First-principles data

A (100) slab of CO5Sc5 (space group C2/m, monoclinic) (9.4 Å thick layer) was studied in HSEsol, where its DOS within ~0.2 eV of E_F equals 0.400 states/eV per atom.
Within DFT-PBEsol, CoF5Y (space group C2/c, monoclinic) (remark: doubtful) is found to have a computed largest spacing between adjacent energy levels near the Fermi level of 0.752 eV.
Within MS-B86bl, a (001) slab of CrHf2N3 (space group I4/mmm, tetragonal) (19.7 Å thick layer) is found to have a magnetic moment of 0.45 μ_B/atom.
Ge10SnSi3C2 (space group Cm) was studied in DFT-PBEsol, where its E_form equals 0.30 eV per atom.